[transition-state theory on HSE06-D3(BJ)//r2SCAN+rVV10] SiOCH, modeled as methylated amorphous SiO2 with 2.8 Si-CH3 and 1.4 OH per nm², (ethylcyclopentadienyl)(pyrrolyl)ruthenium adsorbed, in-plane cell area 1.45 nm² (remark: not checked against measurements; one patch of a glass that a learned potential made; the slab may have a lower form): Arrhenius parameter Ea of molecular desorption at 250 °C = 1.10 eV, log10 of the rate coefficient for molecular desorption in s⁻¹ at 150 °C = 5.3, log10 of the rate coefficient for molecular desorption in s⁻¹ at 250 °C = 7.8, log10 of the rate coefficient for molecular desorption in s⁻¹ at 350 °C = 9.5, log10 of the rate coefficient for molecular desorption in s⁻¹ at 450 °C = 10.7